Calculated properties

We ran r²SCAN+rVV10 on the reaction [C2HN3]H* + RuO4 → [C2HN3]ORuO2(OH)* at a full inhibitor layer of 1,2,4-triazole (bound by triazole → C2H2N3* + ½ H2; 5.4 per nm²) on pristine Cu(111) (1.48 nm² cell) (remark: not checked against measurements; from a constrained structure, not a true saddle) and found that its transition-state energy relative to the separated reactants is 0.77 eV and its activation barrier from the adsorbed state is 1.26 eV. When the reaction Ru(tmm)(CO)3 → Ru(tmm)(CO)2* + CO (Ru(tmm)(CO)3 = tricarbonyl(trimethylenemethane)ruthenium) at a full inhibitor layer of CF3COOH (bound by CF3COOH + OH* → C2O2F3* + H2O; 3.4 per nm²) on amorphous SiO2 with 4.1 OH per nm² (1.45 nm² cell) is calculated with optB88-vdW//r²SCAN+rVV10 (remark: not checked against measurements; an unconfirmed saddle; one patch of a glass that a learned potential made; the slab has a lower form), the transition-state energy relative to the separated reactants is 1.37 eV, the activation barrier from the adsorbed state is 2.14 eV and the change in transition-state energy on inhibition, inhibited minus uninhibited, most favourable site on each surface is 0.66 eV. When the reaction [C7H18NSi]* + Hf(NMe2)4 → NMe2* + [C7H18NSi]Hf(NMe2)3* (Hf(NMe2)4 = tetrakis(dimethylamido)hafnium) at a full inhibitor layer of (diethylamino)trimethylsilane (bound by SiMe3(NEt2) → SiC7H18N* + ½ H2; 2.0 per nm²) on pristine W(110) (1.48 nm² cell) is calculated with rev-vdW-DF2//r²SCAN+rVV10 (remark: not checked against measurements; an unconfirmed saddle), the transition-state energy relative to the separated reactants is 1.81 eV. We ran HSE06-D3(BJ)//r²SCAN+rVV10 on the reaction [C4H9S]* + MoCl5 → Cl* + [C4H9S]MoCl4 at a full inhibitor layer of butanethiol (bound by BuSH + OH* → C4H9S* + H2O; 3.1 per nm²) on amorphous Ta2O5 with 4.7 OH per nm² (1.27 nm² cell) (remark: not checked against measurements; a higher saddle may lie on the way; from a constrained structure, not a true saddle; one patch of a glass that a learned potential made; other bonds change too; the products lie above the transition state; the slab has a lower form) and found that its transition-state energy relative to the separated reactants is -1.28 eV. When the reaction Si-O + HF → Si-F + H-O of one molecule with one Si-O bond in amorphous Si$_{28}$B$_{6}$P$_{4}$O$_{75}$ (BPSG, 3 B : 2 P : 14 Si) (at one 1.63 Å bond picked for a low transition state, with the attacked Si bonded to 4 O, and the leaving O to 2 Si at an angle of 126° to the bond) is calculated with PBE0-D3(BJ) on r²SCAN+rVV10 geometries (remark: barely checked against measurements; the glass is a bond-switching model; probably about 0.2 eV too low, to judge by coupled cluster on molecules; the highest of 2 saddles), the TS energy (relative to the isolated molecule and bare glass) is 0.68 eV and the activation energy relative to the molecule's lowest-energy state next to the bond is 0.85 eV. When the reaction N-H* + Hf(MeCp)2Me(OMe) → N-Hf(MeCp)2(OMe)* + CH4 (Hf(MeCp)2Me(OMe) = methoxo(methyl)bis(methylcyclopentadienyl)hafnium) at a full inhibitor layer of acetylacetone (enol) (bound by Hacac + NH2* → C5H7O2* + NH3; 3.4 per nm²), less one molecule per cell, on amorphous Si$_{3}$N$_{4}$ with surface densities of 4.3 NH$_{2}$ and 4.3 NH per nm² (1.16 nm² cell) is calculated with optB88-vdW//r²SCAN+rVV10 (remark: not checked against measurements; an unconfirmed saddle; its edge-sharing tetrahedra may be unusually reactive; one patch of a glass that a learned potential made; the slab has a lower form), the transition-state energy relative to the separated reactants is 1.00 eV, the activation barrier from the adsorbed state is 2.21 eV and the change in transition-state energy on inhibition, inhibited minus uninhibited, most favourable site on each surface is 1.16 eV. We ran r²SCAN+rVV10 on the reaction MoO2Cl2 → MoO2Cl* + Cl* at a full inhibitor layer of trichloro(propyl)silane (bound by Si(nPr)Cl3 → SiC3H7* + 3 Cl*; 2.0 per nm²), less one molecule per cell, on pristine Mo(110) (1.54 nm² cell) (remark: not checked against measurements; an unconfirmed saddle; the inhibitors move aside, over an unknown barrier; the reference layer relaxed to a lower form) and found that its transition-state energy relative to the separated reactants is -4.06 eV and its activation barrier from the adsorbed state is 0.18 eV. When the reaction Hf(NMe2)4 → Hf(NMe2)3* + NMe2* (Hf(NMe2)4 = tetrakis(dimethylamido)hafnium) at a full inhibitor layer of acetylacetone (enol) (bound by Hacac → C5H7O2* + ½ H2; 2.5 per nm²), less one molecule per cell, on bare Ru(0001) (1.57 nm² cell) is calculated with optB88-vdW//r²SCAN+rVV10 (remark: not checked against measurements; from a constrained structure, not a true saddle; the inhibitors move aside, over an unknown barrier), the transition-state energy relative to the separated reactants is 0.69 eV, the activation barrier from the adsorbed state is 1.79 eV and the change in transition-state energy on inhibition, inhibited minus uninhibited, most favourable site on each surface is 3.25 eV. We ran rev-vdW-DF2//r²SCAN+rVV10 on the reaction Ru(EtCp)2 → C14H17Ru* + H* (by C-H scission, on the surface's metal atoms; Ru(EtCp)2 = bis(ethylcyclopentadienyl)ruthenium) at a full inhibitor layer of bis(dimethylamino)dimethylsilane (bound by SiMe2(NMe2)2 → SiC4H12N* + C2H6N*; 1.1 per nm²), less one molecule per cell, on bare TiN(100) (1.78 nm² cell) (remark: not checked against measurements; from a constrained structure, not a true saddle) and found that its transition-state energy relative to the separated reactants is 0.40 eV, its activation barrier from the adsorbed state is 1.34 eV and its change in transition-state energy on inhibition, inhibited minus uninhibited, most favourable site on each surface is -0.09 eV. When the reaction Mo(CO)6 → Mo(CO)5* + CO at a full inhibitor layer of ethanethiol (bound by EtSH + OH* → C2H5S* + H2O; 4.5 per nm²), less one molecule per cell, on amorphous Al$_{2}$O$_{3}$ surface bearing 7.2 OH groups per nm² (1.11 nm² cell) is calculated with optB88-vdW//r²SCAN+rVV10 (remark: not checked against measurements; one patch of a glass that a learned potential made; the slab has a lower form), the transition-state energy relative to the separated reactants is 0.36 eV, the activation barrier from the adsorbed state is 1.18 eV, the reaction energy before product desorption, relative to the separated reactants is 0.13 eV and the overall reaction energy, separated reactants to separated products is 0.14 eV. We ran r²SCAN+rVV10 on the reaction Si-C + HF → Si-F + H-C of one molecule with one Si-C bond in Si$_{40}$O$_{40}$N$_{18}$C$_{10}$H$_{14}$ model of amorphous SiOCN with 11 at.% hydrogen (at one 1.98 Å bond picked for a low product, with the attacked Si bonded to 3 O and 1 C, and the leaving C to 2 H and 2 Si at angles of 101°, 102° and 140° to the bond) (remark: barely checked against measurements; the glass is a bond-switching model; probably about 0.2 eV too low, to judge by coupled cluster on molecules) and found that its TS energy (relative to the isolated molecule and bare glass) is 0.77 eV and its activation energy relative to the molecule's lowest-energy state next to the bond is 1.29 eV. When the reaction [C5H7O2]* + Ru(tmm)(CO)3 → [C5H7O2]Ru(tmm)(CO)2* + CO (Ru(tmm)(CO)3 = tricarbonyl(trimethylenemethane)ruthenium) at a full inhibitor layer of acetylacetone (enol) (bound by Hacac + OH* → C5H7O2* + H2O; 2.8 per nm²), less one molecule per cell, on Cu$_{2}$O(100) with a bridging OH density of 5.6 nm⁻², as a model of the native oxide on Cu (1.43 nm² cell) is calculated with r²SCAN+rVV10 (remark: not checked against measurements; an unconfirmed saddle), the transition-state energy relative to the separated reactants is 1.50 eV and the activation barrier from the adsorbed state is 2.14 eV. When the reaction Si-CH3 + H2S → Si-SH + CH4 of one molecule with one Si-CH3 bond in organosilica glass (SiCOH) with Si:CH3 = 3:2 (model composition Si$_{27}$C$_{18}$O$_{45}$H$_{54}$) (at one 1.84 Å bond picked for a low transition state, with the attacked Si bonded to 3 O and 1 C, and the leaving C to 3 H and 1 Si at angles of 109°, 112° and 112° to the bond) is calculated with rev-vdW-DF2 on r²SCAN+rVV10 geometries (remark: barely checked against measurements; the glass is a bond-switching model; probably about 0.2 eV too low, to judge by coupled cluster on molecules), the TS energy (relative to the isolated molecule and bare glass) is 2.02 eV and the activation energy relative to the molecule's lowest-energy state next to the bond is 2.25 eV. When the reaction Si-O + H2O → Si-OH + H-O of one molecule with one Si-O bond in vitreous Si$_{4}$O$_{5}$N$_{2}$ (lowest found in a search over such bonds) is calculated with PBE0-D3(BJ) on r²SCAN+rVV10 geometries (remark: barely checked against measurements; a learned potential made the glass; probably about 0.2 eV too low, to judge by coupled cluster on molecules), the TS energy (relative to the isolated molecule and bare glass) is -0.01 eV. When the reaction Si-C + HF → Si-F + H-C of one molecule with one Si-C bond in hydrogenated amorphous silicon carbonitride (SiCN:H) with 39% H (modelled as Si36N22C28H54) (lowest found in a search over such bonds) is calculated with PBE0-D3(BJ) on r²SCAN+rVV10 geometries (remark: barely checked against measurements; the glass is a bond-switching model; probably about 0.2 eV too low, to judge by coupled cluster on molecules), the TS energy (relative to the isolated molecule and bare glass) is 0.33 eV. We ran r²SCAN+rVV10 on the reaction In-O + H2O → In-OH + H-O of one molecule with one In-O bond in amorphous InGaZnO4 (at one 2.13 Å bond picked for a low transition state, with the attacked In bonded to 5 O, and the leaving O to 1 Ga and 2 In at angles of 94° and 120° to the bond) (remark: barely checked against measurements; a learned potential made the glass; probably about 0.2 eV too low, to judge by coupled cluster on molecules; the search is unsure in glasses with a metal; the attacked bond doesn't fully break) and found that its TS energy (relative to the isolated molecule and bare glass) is -0.02 eV. When the reaction Si-C + H2O → Si-OH + H-C of one molecule with one Si-C bond in Si$_{28}$B$_{24}$N$_{54}$C$_{8}$H$_{10}$ model of amorphous SiBCN with 8 at.% hydrogen (at one 1.82 Å bond picked for a low transition state, with the attacked Si bonded to 3 N and 1 C, and the leaving C to 1 B and 2 Si at angles of 106° and 133° to the bond) is calculated with r²SCAN on r²SCAN+rVV10 geometries (remark: barely checked against measurements; the glass is a bond-switching model; other bonds change too; this glass's gap and easiest reactions may be those of defects; probably about 0.2 eV too low, to judge by coupled cluster on molecules; the attacked bond doesn't fully break; counted from a lower form of the glass), the TS energy (relative to the isolated molecule and bare glass) is 0.24 eV. When the reaction Ru(tmm)(CO)2* + H2 → Ru(tmm)(CO)(H2)* + CO on AlN(0001), with NH2 on three in four of the top Al atoms and NH3 on the rest, carrying the product of Ru(tmm)(CO)3 → Ru(tmm)(CO)2* + CO (1.00 nm² cell) is calculated with rev-vdW-DF2//r²SCAN+rVV10 (remark: not checked against measurements; the polar slab has an unscreened field; the precursor's own reaction is doubtful; the reference surface relaxed to a lower form), the transition-state energy relative to the separated reactants is 2.06 eV, the reaction energy before product desorption, relative to the separated reactants is 1.35 eV, the overall reaction energy, separated reactants to separated products is 1.52 eV and the gaseous product desorption energy is 0.17 eV. When the reaction Si-H + H2O → Si-OH + H2 of one molecule with one Si-H bond in hydrogenated amorphous silicon nitride (SiN:H) with 20% H (modelled as Si44N62H26) (at one 1.49 Å bond picked for a low transition state, with the attacked Si bonded to 1 H and 3 N, and the leaving H to 1 Si) is calculated with rev-vdW-DF2 on r²SCAN+rVV10 geometries (remark: barely checked against measurements; the glass is a bond-switching model; probably about 0.2 eV too low, to judge by coupled cluster on molecules), the TS energy (relative to the isolated molecule and bare glass) is 0.70 eV and the activation energy relative to the molecule's lowest-energy state next to the bond is 0.47 eV. When the reaction In-O + H2O → In-OH + H-O of one molecule with one In-O bond in vitreous In$_{2}$O$_{3}$ (at one 2.23 Å bond picked as typical, with the attacked In bonded to 6 O, and the leaving O to 4 In at angles of 101°, 103° and 114° to the bond) is calculated with PBE0-D3(BJ) on r²SCAN+rVV10 geometries (remark: barely checked against measurements; a learned potential made the glass; other bonds change too; probably about 0.2 eV too low, to judge by coupled cluster on molecules; the search is unsure in glasses with a metal; includes a lasting rearrangement of the glass), the TS energy (relative to the isolated molecule and bare glass) is 0.99 eV. When the reaction Si-Si + H2O → Si-OH + H-Si of one molecule with one Si-Si bond in hydrogenated amorphous silicon carbide (SiC:H) with 42% H (modelled as Si40C44H60) (at one 2.39 Å bond picked for a low transition state, with the attacked Si bonded to 2 C and 2 Si, and the leaving Si to 1 H, 2 C and 1 Si at angles of 98°, 116° and 116° to the bond) is calculated with rev-vdW-DF2 on r²SCAN+rVV10 geometries (remark: barely checked against measurements; the glass is a bond-switching model; probably about 0.2 eV too low, to judge by coupled cluster on molecules), the TS energy (relative to the isolated molecule and bare glass) is 1.30 eV and the activation energy relative to the molecule's lowest-energy state next to the bond is 1.35 eV. We ran rev-vdW-DF2//r²SCAN+rVV10 on the reaction Mo(C6H6)2 → Mo(C6H6)* + C6H6* on pristine Co(0001) (0.84 nm² cell) (remark: r2SCAN+rVV10 missed its lab check on barriers; a higher saddle may lie on the way; a structure isn't fully relaxed; crowded by its periodic images; the saddle covers only part of the step) and found that its transition-state energy relative to the separated reactants is -1.12 eV. We ran optB88-vdW//r²SCAN+rVV10 on the reaction MoCl5 → MoCl4* + Cl* at a full inhibitor layer of acetic acid (bound by AcOH → C2H3O2* + ½ H2; 7.2 per nm²) on pristine Pt(111) (1.67 nm² cell) (remark: not checked against measurements; a surface atom is drawn up, over an unknown barrier; an inhibitor lifts off the surface, over an unknown barrier; an unconfirmed saddle; includes a rearrangement of the surface; the inhibitors move aside, over an unknown barrier) and found that its transition-state energy relative to the separated reactants is 0.68 eV and its change in transition-state energy on inhibition, inhibited minus uninhibited, most favourable site on each surface is 3.03 eV. We ran optB88-vdW//r²SCAN+rVV10 on the reaction O-H* + Ru(EtCp)2 → O-Ru(EtCp)* + EtCpH (Ru(EtCp)2 = bis(ethylcyclopentadienyl)ruthenium) at a full inhibitor layer of butanethiol (bound by BuSH + OH* → C4H9S* + H2O; 2.7 per nm²) on amorphous TiO2 with 4.1 OH per nm² (1.46 nm² cell) (remark: not checked against measurements; an unconfirmed saddle; one patch of a glass that a learned potential made) and found that its transition-state energy relative to the separated reactants is 1.14 eV, its activation barrier from the adsorbed state is 2.28 eV and its change in transition-state energy on inhibition, inhibited minus uninhibited, most favourable site on each surface is 1.11 eV. We ran RPBE//r²SCAN+rVV10 on the reaction SiH2(g) + Cl* → SiH2Cl* (insertion in a surface bond) at a surface Ge atom on Cl-covered Ge(111) (1.25 nm² cell) (remark: not checked against measurements; a barrierless path may exist; a structure isn't fully relaxed; other bonds change too; the products lie above the transition state; the saddle covers only part of the step) and found that its transition-state energy relative to the separated reactants is -1.48 eV.